DFT results

Crystal	Symmetry	System	Theory	Result
PtTe6	#148	-	r²SCAN+rVV10	volume per atom 28 Å^3/atom
LiAuGe2Cl6	#148	-	r2SCAN meta-GGA	G 4 GPa; Young's modulus E 10 GPa
YScNbN3	#156	-	r2SCAN meta-GGA	computed band gap Eg 0.0 eV
BaCu2O4	Cmmm	temperature: 300	Boltzmann equation in the hybrid HSE06	average lattice thermal conductivity at room temperature from the Boltzmann transport equation (HSE06) 13.44 W/(m·K); min. principal κL (300 K, BTE, HSE06) 3.76 W/(m·K); lattice thermal conductivity anisotropy ratio κ_max/κ_min at room temperature (BTE, HSE06) 8.36; mean relative phonon linewidth at room temperature (BTE, HSE06) 1.46 %; HSE06 BTE fraction of phonon thermal conductivity arising from intermode tunneling at room temperature 1.90 %